DFT results

When ferroelectric lithium tantalate (+0.8% uniaxial strain along [0001]) is calculated with HSE06@PBE, the calculated minimum direct energy gap is 5.706 eV. In the lab, unstrained LiTaO3 (R3c) shows a smallest direct gap of 4.9 eV (298 K).
We ran PBE+U on Mn<sub>7</sub>Co<sub>5</sub>O<sub>16</sub> (C2) and found that its formation energy from the elements is -1.7 eV per atom.